Task: estimate the r2SCAN result for Pb substituting for Cu in CuO (space group P42/mmc) (5% Pb).
Answer: density of states within about 0.4 eV of the Fermi level 0.519 states/eV per atom

Q: What does PBEsol give for a thin (110)-oriented layer of RhPdZnGa (about 8 Å thick, with cadmium in place of the outermost gallium) (remark: doubtful)?
A: The density of states within about 0.2 eV of the Fermi level is 0.452 states/eV per atom.